r²SCAN + transition-state theory predicts that interstitial H in amorphous In-Sn-Zn-O with an In:Sn:Zn atomic ratio of 4:1:1 (averaged over samples) (remark: a learned potential made the glass; the activation energy is too high, to judge by measurements on In-Ga-Zn oxides) has an activation energy Ea for diffusion of the defect with charge +1 between 100 and 400 °C of 1.14 eV.
DD-PBE0 + transition-state theory with r²SCAN prefactors predicts that H_i in a-In-Si-O (In:Si = 5:1) (structure 4, 155 atoms per cell) (remark: a learned potential made the glass; the activation energy is too high, to judge by measurements on In-Ga-Zn oxides) has an activation energy Ea for diffusion of the defect with charge +1 between 100 and 400 °C of 1.35 eV and a log10 of the diffusion pre-exponential factor D0 in cm²/s, charge state +1, 100 to 400 °C of -1.1.
HSE06 + transition-state theory with r²SCAN prefactors predicts that H_i in a-In-W-O (In:W = 5:1) (structure 2, 165 atoms per cell) (remark: a learned potential made the glass; the activation energy is too high, to judge by measurements on In-Ga-Zn oxides) has an activation energy Ea for diffusion of the defect with charge +1 between 100 and 400 °C of 1.66 eV and a log10 of the diffusion pre-exponential factor D0 in cm²/s, charge state +1, 100 to 400 °C of -1.0.
DD-PBE0 + transition-state theory with r²SCAN prefactors gives H_i in a-In-Si-O (In:Si = 14:1) (structure 4, 152 atoms per cell) (remark: a learned potential made the glass; the activation energy is too high, to judge by measurements on In-Ga-Zn oxides) an activation energy Ea for diffusion of the defect with charge +1 between 100 and 400 °C of 1.02 eV and a log10 of the diffusion pre-exponential factor D0 in cm²/s, charge state +1, 100 to 400 °C of -1.5.
HSE06 (relaxed in HSE06) + transition-state theory with r²SCAN prefactors gives interstitial H in amorphous In-Ga-Mg-O with an In:Ga:Mg atomic ratio of 1:1:1 (averaged over samples) (remark: a learned potential made the glass; the activation energy is too high, to judge by measurements on In-Ga-Zn oxides) an activation energy Ea for diffusion of the defect with charge +1 between 100 and 400 °C of 1.39 eV.
HSE06 (relaxed in HSE06) + transition-state theory with r²SCAN prefactors gives interstitial H in amorphous Sn-Zn oxide (Sn:Zn = 1:2) (154-atom sample no. 5) (remark: a learned potential made the glass; the activation energy is too high, to judge by measurements on In-Ga-Zn oxides) an activation energy Ea for diffusion of the defect with charge +1 between 100 and 400 °C of 1.05 eV and a log10 of the diffusion pre-exponential factor D0 in cm²/s, charge state +1, 100 to 400 °C of -1.4.
HSE06 + transition-state theory with r²SCAN prefactors predicts that V_O in a-In-Ga-O (In:Ga = 1:2) (structure 4, 180 atoms per cell) (remark: a learned potential made the glass; not checked against measurements; corrected for the glass's own relaxation) has an activation energy Ea for diffusion of the defect with charge +2 between 100 and 400 °C of 1.45 eV and a log10 of the diffusion pre-exponential factor D0 in cm²/s, charge state +2, 100 to 400 °C of -0.7.
HSE06 + transition-state theory with r²SCAN prefactors predicts that interstitial H in amorphous In-W oxide (In:W = 14:1) (156-atom sample no. 5) (remark: a learned potential made the glass; the activation energy is too high, to judge by measurements on In-Ga-Zn oxides) has an activation energy Ea for diffusion of the defect with charge +1 between 100 and 400 °C of 1.39 eV and a log10 of the diffusion pre-exponential factor D0 in cm²/s, charge state +1, 100 to 400 °C of -0.9.